{"formula": "α-cristobalite SiO2(101) slab with a surface concentration of 4.9 F atoms per nm²", "case": "ligand transfer F* + AlCl(CH3)2 → CH3* + AlFCl(CH3), which hands CH3 to a top Si atom (originally bonded to 3 O and 1 F), 1.63 nm² supercell", "xc": "transition-state theory on r2SCAN+rVV10", "remark": "this method missed its lab check on barriers; a higher saddle may lie on the way", "log10 of the rate per vacant site in s⁻¹ for barrier crossing from the gas phase, 1 Torr and 150 °C": -4.7, "log10 of the rate per vacant site in s⁻¹ for barrier crossing from the gas phase, 1 Torr and 250 °C": -3.9, "log10 of the rate per vacant site in s⁻¹ for barrier crossing from the gas phase, 1 Torr and 350 °C": -3.4, "log10 of the unimolecular rate constant in s⁻¹ at 150 °C, adsorbed state to transition state": 1.2, "log10 of the unimolecular rate constant in s⁻¹ at 250 °C, adsorbed state to transition state": 3.2, "log10 of the unimolecular rate constant in s⁻¹ at 350 °C, adsorbed state to transition state": 4.5}
{"formula": "Cl-terminated Si(100)-(2×1) (one Cl per dimer atom)", "case": "etch step (*Si)2SiCl2 + H2O(g) → (*Si)SiCl2(OH) + *SiH (H2O breaking the Si-Si back bond; once the site has reacted with 1 Cl2), cell area 1.18 nm²", "xc": "transition-state theory on RPBE//r2SCAN+rVV10", "remark": "r2SCAN+rVV10 missed its lab check on barriers; includes the strain of a crowded layer", "base-10 logarithm of the reaction rate in s⁻¹ per unoccupied site, starting from the gaseous reactant at 1 Torr and 25 °C": -11.8, "base-10 logarithm of the reaction rate in s⁻¹ per unoccupied site, starting from the gaseous reactant at 1 Torr and 250 °C": -6.2, "base-10 logarithm of the reaction rate in s⁻¹ per unoccupied site, starting from the gaseous reactant at 1 Torr and 600 °C": -3.1}
{"formula": "H-terminated Ge(100)-(2×1) (one H per dimer atom)", "case": "etch step (*Ge)2(*GeH)GeF + HF(g) → (*Ge)2GeF2 + *GeH2 (HF breaking the Ge-Ge dimer bond), cell area 1.28 nm²", "xc": "transition-state theory on HSE06-D3(BJ)//r2SCAN+rVV10", "remark": "r2SCAN+rVV10 missed its lab check on barriers", "base-10 logarithm of the reaction rate in s⁻¹ per unoccupied site, starting from the gaseous reactant at 1 Torr and 25 °C": -14.5, "base-10 logarithm of the reaction rate in s⁻¹ per unoccupied site, starting from the gaseous reactant at 1 Torr and 250 °C": -6.8, "base-10 logarithm of the reaction rate in s⁻¹ per unoccupied site, starting from the gaseous reactant at 1 Torr and 600 °C": -2.6, "common logarithm of the rate coefficient in s⁻¹ for crossing the barrier from the adsorbed state at 25 °C": -11.4, "common logarithm of the rate coefficient in s⁻¹ for crossing the barrier from the adsorbed state at 250 °C": -1.0, "common logarithm of the rate coefficient in s⁻¹ for crossing the barrier from the adsorbed state at 600 °C": 4.5}
{"formula": "4H-SiC(0001) with all other sites capped by H", "case": "reaction C2H2(g) → C2H2* (addition to dangling bonds; one C atom bonds to the bare site) at a bare Si atom, H on an adjacent Si, 0.98 nm² surface cell", "xc": "transition-state theory on ωB97M-V//r2SCAN+rVV10 with a CCSD(T) cluster correction", "remark": "r2SCAN+rVV10 missed its lab check on barriers", "log₁₀ of the rate of crossing the barrier from the gas, per free site, in s⁻¹, at p = 1 Torr and T = 1100 °C": 4.1, "log₁₀ of the rate of crossing the barrier from the gas, per free site, in s⁻¹, at p = 1 Torr and T = 1350 °C": 4.2, "log₁₀ of the rate of crossing the barrier from the gas, per free site, in s⁻¹, at p = 1 Torr and T = 1600 °C": 4.3}
{"formula": "AlN(10-10) surface passivated with one fluorine atom on every top-layer aluminum and one hydrogen atom on every top-layer nitrogen", "case": "etch step *AlF + *NH + HCl(g) → *AlF-Cl + *NH-H (HCl splitting its H-Cl bond over AlF and NH), cell area 0.93 nm²", "xc": "transition-state theory on r2SCAN+rVV10", "remark": "not checked against measurements", "base-10 logarithm of the reaction rate in s⁻¹ per unoccupied site, starting from the gaseous reactant at 1 Torr and 25 °C": -28.3, "base-10 logarithm of the reaction rate in s⁻¹ per unoccupied site, starting from the gaseous reactant at 1 Torr and 250 °C": -15.3, "base-10 logarithm of the reaction rate in s⁻¹ per unoccupied site, starting from the gaseous reactant at 1 Torr and 600 °C": -8.3, "common logarithm of the rate coefficient in s⁻¹ for crossing the barrier from the adsorbed state at 25 °C": -25.7, "common logarithm of the rate coefficient in s⁻¹ for crossing the barrier from the adsorbed state at 250 °C": -10.0, "common logarithm of the rate coefficient in s⁻¹ for crossing the barrier from the adsorbed state at 600 °C": -1.6}
{"formula": "β-Si3N4(0001), surface coverage 6.0 NH2 nm⁻² and 6.0 NH nm⁻²", "case": "reaction N-W(NtBu)2(NMe2)* + NH3 → N-W(NtBu)2(NH2)* + HNMe2 (co-reactant's ligand exchange; following N-H* + W(NtBu)2(NMe2)2 → N-W(NtBu)2(NMe2)* + HNMe2; the grafted W is bonded to one NH of the surface), 1.50 nm² supercell", "xc": "transition-state theory on HSE06-D3(BJ)//r2SCAN+rVV10", "remark": "r2SCAN+rVV10 missed its lab check on barriers", "log₁₀ of the rate of crossing the barrier from the gas, per free site, in s⁻¹, at p = 1 Torr and T = 100 °C": -8.8, "log₁₀ of the rate of crossing the barrier from the gas, per free site, in s⁻¹, at p = 1 Torr and T = 200 °C": -6.7, "log₁₀ of the rate of crossing the barrier from the gas, per free site, in s⁻¹, at p = 1 Torr and T = 300 °C": -5.3, "log₁₀ of the rate of crossing the barrier from the gas, per free site, in s⁻¹, at p = 1 Torr and T = 400 °C": -4.4, "log10 of the rate coefficient in s⁻¹ for crossing the barrier out of the adsorbed state at 100 °C": 0.4, "log10 of the rate coefficient in s⁻¹ for crossing the barrier out of the adsorbed state at 200 °C": 2.9}
{"formula": "Si0.5Ge0.5(100)-(2×1) with one Cl per dimer atom", "case": "etch step Cl2(g) → Cl (held as an anion, near the surface but with no covalent bond to it) + Cl (on the site's own Si and its neighbour Ge), with the surface's Si-Ge parted (the first reaction of Cl2 near the Si-Si back bond of (*Ge)(*GeCl)(*Si)SiCl), 1.22 nm² supercell", "xc": "transition-state theory on RPBE//r2SCAN+rVV10", "remark": "r2SCAN+rVV10 missed its lab check on barriers; another bond may react more easily; one random arrangement of the alloy", "log10 of the rate per vacant site in s⁻¹ for barrier crossing from the gas phase, 1 Torr and 25 °C": -17.1, "log10 of the rate per vacant site in s⁻¹ for barrier crossing from the gas phase, 1 Torr and 250 °C": -8.7, "log10 of the rate per vacant site in s⁻¹ for barrier crossing from the gas phase, 1 Torr and 600 °C": -4.1}
{"formula": "bare RuAl(110)", "case": "etch step CHF3(g) → CHF2 (on 2 Ru) + F (on 1 Al and 1 Ru) (CHF3 breaking its C-F bond), 1.00 nm² cell", "xc": "transition-state theory on rev-vdW-DF2//r2SCAN+rVV10", "remark": "not checked against measurements; a lower path may exist; its electronic state is in doubt; r2SCAN+rVV10's magnetism here may be an artefact", "log10 of the rate per vacant site in s⁻¹ for barrier crossing from the gas phase, 1 Torr and 25 °C": -13.9, "log10 of the rate per vacant site in s⁻¹ for barrier crossing from the gas phase, 1 Torr and 250 °C": -6.4, "log10 of the rate per vacant site in s⁻¹ for barrier crossing from the gas phase, 1 Torr and 600 °C": -2.1, "log10 of the unimolecular rate constant in s⁻¹ at 25 °C, adsorbed state to transition state": -6.7, "log10 of the unimolecular rate constant in s⁻¹ at 250 °C, adsorbed state to transition state": 1.9}